We ran HSE on a (110)-oriented La3AuZn2 surface in P4/mmm (7.9 Å thin film) (remark: doubtful: it includes the strain energy of another functional's geometry) and found that its surface energy σ is 0.86 J m⁻².
We ran PET-OMAD-S (machine-learned potential) on the (001) surface of AuAsTe in C2/m (13.1 Å film) and found that its surface energy σ is 0.21 J m⁻².
We ran SG4 on the (100) surface of YCo2Ge2 in P4/nmm (6.0 Å film) and found that its surface energy σ is 1.76 J m⁻².
When a (010)-oriented Cd4ZnS4Te surface in Imm2 (8.3 Å thin film) is calculated with LDA (remark: doubtful: it includes the strain energy of another functional's geometry), the surface energy σ is 0.45 J m⁻².